Computed values

Crystal & Space group & Case & Theory & Remark & Static ε$_r$ \\
\hline
Na2LaBiS4 & P2/m & +1% uniaxial strain along [100] & DFT-PBEsol & - & 28 \\
TiGeO$_4$ & No. 119 & (110)-plane biaxial strain: -2.4% & DFT-PBEsol & - & 17 \\
BaAu$_2$HfSe$_3$S & No. 1 & same cell size and shape as BaAg$_2$HfSe$_3$S & DFT-PBEsol & doubtful & 15 \\
PbCO$_2$Cl & No. 12 & (010)-plane biaxial strain: -1% & DFT (r2SCAN) & - & 30 \\
Cu$_2$ScAlCl$_8$ & No. 5 & - & PBEsol+D3(BJ)-ATM & - & 5 \\
CaSiF6 & Fm-3m & on the lattice of CaTiF6 & DFT (LDA) & - & 6 \\
BaSrCu$_2$S$_2$F$_2$ & No. 99 & - & DFT (r2SCAN) & - & 13 \\
Mg2Cd3S5 & R3m & +0.75% biaxial strain in the (0001) plane & DFT-PBEsol & - & 8 \\
BaSiP2O8 & C2/m & -3% uniaxial strain along [010] & DFT-PBEsol & - & 8 \\
Sr2C3 & Pnnm & - & DFT (r2SCAN) & - & 11 \\
CuPbAsO$_4$ & No. 2 & (001)-plane biaxial strain: +0.75% & DFT (r2SCAN) & doubtful: a label or description may not fit the structure that was computed & 13 \\
tetragonal ordered K$_{0.5}$Rb$_{1.5}$PtH$_2$ & P-4m2 & [100] axis strained uniaxially by -0.8% & DFT (r2SCAN) & - & 7 \\